Computed values

With r2SCAN meta-GGA, we obtain for an extra W atom in amorphous Si3N4 (charge +1, Fermi level at mid-gap, mean over cells' lowest sites) (remark: not checked against measurements; a learned potential made the glass; the guest binds to a flaw of the glass in some cells; the glass settled further in some cells) a solution energy relative to bulk W of 3.57 eV and a solution energy relative to an isolated W atom of -4.35 eV.
With DD-RSH-CAM, we obtain for interstitial Ta (Ta$_{\mathrm{i}}$) in α-bismuth triselenide (remark: this charge state isn't settled) a nearest-neighbor Ta-Se distance (charge state +5) of 2.58 angstrom, a nearest-neighbor Ta-Se distance (charge state +4) of 2.59 angstrom and a nearest-neighbor Ta-Se distance (charge state +3) of 2.62 angstrom.
Calculations on F at the Ir(111)/TaN(0001) coincidence interface with N-terminated WC-type TaN (most stable interstitial site, one solute atom per 1.02 nm², matched at 16:13 surface cells, rotated by 13.9°, TaN strained by 2.7% and 2.7%) with r2SCAN meta-GGA (remark: not checked against measurements; an idealized interface, with no sites tried inside the TaN) yield a segregation energy from substitutional solution in bulk iridium (negative when the solute is bound) of -3.03 eV.
With PBEsol on HSE06 geometries, we obtain for the Al-N pair (Al$_{\mathrm{In}}$–N$_{\mathrm{O}}$) in bixbyite indium sesquioxide (Ia$\bar{3}$) (charge +2, spin 1/2, on the In site with 6 O at a mean 2.19 Å, about C1 symmetry, nucleus: O with 1 N at 1.37 Å and 2 In at 2.28 to 2.36 Å, 1.37 Å from the atom with the most spin) an isotropic hyperfine interaction with the oxygen-17 nucleus of -11.4 MHz, a uniaxial hyperfine constant b of the oxygen-17 nucleus (A∥ = a + 2b) of -37.3 MHz, a ¹⁷O NQCC of -10.3 MHz and a spin density integrated over the atom's Voronoi cell of 0.224 electrons.
Calculations on the band of the umbrella of CH3 bonded to Si (3 modes per cell) at the reacting site after the step SiMe3(NMe2) → SiMe3* + NMe2* on bare α-quartz SiO$_2$(0001) surface, dangling bonds closed by siloxane bridges (1.4 nm² cell) with r²SCAN+rVV10 (remark: such values missed their lab check in r2SCAN+rVV10; the product may have lower forms) yield a harmonic wavenumber of the lowest mode in the band of 1260 1/cm, a harmonic wavenumber of the highest mode in the band of 1274 1/cm, a harmonic frequency ω seen with the IR field perpendicular to the surface plane of 1270 1/cm and a harmonic wavenumber ν̃ probed by an in-plane electric field of 1264 1/cm.
With DFT (PBEsol), we obtain for a 4-atom Rh cluster on bare monoclinic ZrO2(-111) (lowest form found, unreacted with the surface) (remark: the same calculation in r2SCAN+rVV10 missed its lab check; rests on an intact structure that is metastable against reacting with the surface) a per-atom dissociation energy of the supported cluster into isolated adatoms of 1.21 eV and an energy required to detach a single atom from the cluster onto the bare surface as an isolated adatom of 2.25 eV.
With PBEsol ΔSCF on r²SCAN+rVV10 geometries, we obtain for an N atom (in C12H29N3Ta; bonded to 2 C and Ta, and to Hf of the surface) of the adsorbed product of the step O-H* + Ta(NtBu)(NEt2)3 → O-Ta(NtBu)(NEt2)2* + HNEt2 on hydroxylated m-HfO$_2$($\bar{1}$11) with terminal and bridging OH coverages of 2.3 and 2.3 nm⁻² (coverage 0.76 per nm²) (remark: not checked against measurements; the product may have lower forms) a N 1s XPS binding-energy shift relative to the N with 2 C neighbours and one Ta neighbour in gas-phase Ta(NtBu)(NEt2)3 of 0.10 eV.
Calculations on In-As bond breaking by acid hydrolysis (H$_3$O⁺, aqueous) in the In(OH)$_2$(H$_2$O)-AsH$_2$ cluster model of InAs (3 further explicit waters, etchant at 1 mol/L, hydrolysis) with ωB97M-V/C-PCM//B3LYP-D4 (remark: this method missed its lab check; includes the metal's uptake of water; the metal may hold too few waters) yield a free energy of transition state TS1 above the separated reactants, transfer of 3 H, 25 °C of 58.0 kJ/mol, a G(intermediate) − G(separated reactants) at 25 °C (bond intact, no new metal-bound group other than water) of -1.0 kJ/mol, a Gibbs energy of the In–As cleavage transition state (TS2) at 25 °C measured from the reactants at infinite separation of 15.2 kJ/mol and a relative Gibbs energy of the post-reaction complex (25 °C, separated reactants as zero) of 0.6 kJ/mol.
Calculations on B on the N site (B$_{\mathrm{N}}$) in boron nitride (BN) (F$\bar{4}$3m) (net spin 1 μB at charge -1 and 0 μB at charge -2) with r²SCAN + one-dimensional multiphonon theory with HSE06 coupling (remark: the carrier changes its orbital on the way; such values missed their lab check badly, and real capture can be far faster) yield an electron trapping cross-section at room temperature, direct multiphonon mechanism, trap charge -1 before capture of 6e-21 cm².
Calculations on the reaction P=O + H2 → P(H)-OH of one molecule with one P=O bond in BPSG (Si$_{28}$B$_6$P$_4$O$_{75}$ model, Si:B:P = 14:3:2) (at one 1.46 Å bond picked as typical, with the attacked P bonded to 4 O, and the double bond's O to 1 P) with rev-vdW-DF2 on r²SCAN+rVV10 geometries (remark: barely checked against measurements; the glass is a bond-switching model; probably about 0.2 eV too low, to judge by coupled cluster on molecules) yield a ΔE‡ (relative to the separated gas molecule and glass) of 2.11 eV and an activation energy E$_a$ from the lowest-energy pre-reaction state at the bond of 2.18 eV.
With r²SCAN with half a core hole, we obtain for the mean spectrum of 8 random O atoms in amorphous ternary oxide containing gallium and zinc in a mole ratio of 5 to 1 (defect-free, quenched sample 8, 1 eV broadening, energy scale calibrated to ZnO's measured peak) (remark: not checked against measurements; a learned potential made the glass) an O K-edge peak absorption cross section (single peak) of 1.07 Mb.
With r²SCAN molecular dynamics, we obtain for the W PKA in tungsten(IV) sulfide (WS$_2$) (2H polytype, bonded to 6 S, 150-atom cell at 0 K, at r2SCAN+rVV10's lattice, kicked about 3° off [10-10], 65° from pointing at a bonded neighbour, on a line that passes 1.4 Å from the W atom 2.8 Å ahead) (remark: not checked against measurements; the damage lies in a narrow window, as a stronger kick left none; from the kinematics of one head-on collision with a free atom) a minimum incident H ion energy to transfer the threshold displacement energy (any surviving defect) of 1580 eV, a minimum incident He ion energy to transfer the threshold displacement energy (any surviving defect) of 410 eV, a minimum incident B ion energy to transfer the threshold displacement energy (any surviving defect) of 163 eV, a minimum incident F ion energy to transfer the threshold displacement energy (any surviving defect) of 101 eV, a minimum incident Ar ion energy to transfer the threshold displacement energy (any surviving defect) of 58.3 eV and a minimum incident As ion energy to transfer the threshold displacement energy (any surviving defect) of 41.6 eV.
Calculations on a Si dangling bond (backed by three Si, a centre of the Pb family) near the interface of interface between SiO$_2$ and Si(001) (0.9 Å into the Si from interface 1, total charge 0, reaction: Si-H + H′2 → Si-H′ + HH′) with HISS (remark: one path at one site in one model; the same calculation in HSE06 missed its lab check) yield a barrier for the forward reaction of 2.85 eV, an E$_a$,rev of 2.73 eV and a reaction energy of 0.12 eV.
With r2SCAN meta-GGA, we obtain for grain-boundary Ga in fcc Al, S11 (113)[1$\bar{1}$0] symmetric tilt boundary (substituting on the most compressed Al site, one solute atom per 0.93 nm²) (remark: this method missed its lab check) a segregation energy from substitutional solution in bulk aluminum (negative when the solute is bound) of 0.01 eV.
With DD-PBE0 on HSE06 geometries, we obtain for Cr at the Si position (Cr$_{\mathrm{Si}}$) in sinoite (disilicon dinitride oxide) (charge +1, spin 1/2, about C1 symmetry, nucleus: O with 1 Si at 1.65 Å and 1 Cr at 1.70 Å, 1.7 Å from the atom with the most spin) an isotropic hyperfine interaction with the oxygen-17 nucleus of 3.60 MHz, a uniaxial hyperfine constant b of the oxygen-17 nucleus (A∥ = a + 2b) of -6.20 MHz, a ¹⁷O NQCC of -4.14 MHz and a spin density integrated over the atom's Voronoi cell of 0.010 electrons.
Calculations on the reaction Ca* + 2 HCOOH(g) → Ca vacancy holding 2 H + Ca(HCOO)2(g) at a top Ca atom (originally bonded to 5 O) on clean CaO(100) slab (1.37 nm² cell) with r²SCAN+rVV10 (remark: this method missed its lab check on which materials etch) yield an overall reaction energy per atom removed of -0.21 eV.